With PBEsol, we obtain for WC-type tantalum(III) nitride (biaxial ε$_{∥}$ = -2%, (0001) plane) a strain normal to the (0001) plane of 0.802 %.
With PBE, we obtain for YLuO$_{3}$ (P3m1, No. 156) (biaxial ε$_{∥}$ = +1.5%, (0001) plane) a strain normal to the (0001) plane of -1.601 %.
With PBEsol, we obtain for LiFe$_{6}$Ge$_{4}$ (R$\bar{3}$m, No. 166) (biaxial ε$_{∥}$ = -1.5%, (0001) plane) a strain normal to the (0001) plane of 0.990 %.
With rev-vdW-DF2, we obtain for WSeTe (P3m1, No. 156) (biaxial ε$_{∥}$ = -1.2%, (0001) plane) a strain normal to the (0001) plane of 0.574 %.
Calculations on Pt$_{4}$SSe$_{4}$Te$_{3}$ (P3m1, No. 156) (biaxial ε$_{∥}$ = +1.5%, (0001) plane) with PBE+D3(BJ) yield a strain normal to the (0001) plane of -1.831 %.
Calculations on Zr$_{2}$AlN MAX phase (biaxial ε$_{∥}$ = +1.6%, (0001) plane) with PBEsol yield a strain normal to the (0001) plane of -1.131 %.
With r2SCAN, we obtain for MgCd3Cu2O6 (P3m1) (-0.8% biaxial strain in the (0001) plane) a strain normal to the (0001) plane of 0.875 %.
Calculations on Ge2SbGaTe5 (P3m1) (+3% biaxial strain in the (0001) plane) with rev-vdW-DF2 yield a strain normal to the (0001) plane of -3.724 %.
With PBE, we obtain for Pt$_{2}$Si$_{3}$ (P6$_{3}$/mmc, No. 194) (biaxial ε$_{∥}$ = -2.25%, (0001) plane) a strain normal to the (0001) plane of 1.494 %.
Calculations on bulk Janus 3R-MoSSe (biaxial ε$_{∥}$ = -1%, (0001) plane) with PBE+D3(BJ) yield a strain normal to the (0001) plane of 0.582 %.
Calculations on YSc$_{2}$Al$_{2}$N$_{5}$ (R3m, No. 160) (biaxial ε$_{∥}$ = -3%, (0001) plane) with PBEsol yield a strain normal to the (0001) plane of 1.213 %.
Calculations on manganese bismuthide (P6$_{3}$/mmc, No. 194) (biaxial ε$_{∥}$ = -1.2%, (0001) plane) with PBEsol yield a strain normal to the (0001) plane of 1.070 %.
With PBE, we obtain for ordered Ta$_{0.25}$Nb$_{0.75}$C (P$\bar{6}$m2, No. 187) (biaxial ε$_{∥}$ = +2.4%, (0001) plane) a strain normal to the (0001) plane of -0.789 %.
Calculations on Hg2AsF (P-6m2) (+0.75% biaxial strain in the (0001) plane) with PBE yield a strain normal to the (0001) plane of -0.315 %.
Calculations on Li$_{2}$NbBiO$_{6}$ (R3, No. 146) (biaxial ε$_{∥}$ = +1%, (0001) plane) with PBEsol yield a strain normal to the (0001) plane of 0.027 %.
With PBE+D3(BJ), we obtain for ordered Hf$_{0.5}$Zr$_{0.5}$S$_{2}$ (P$\bar{3}$m1, No. 164) (biaxial ε$_{∥}$ = -2.4%, (0001) plane) a strain normal to the (0001) plane of 0.847 %.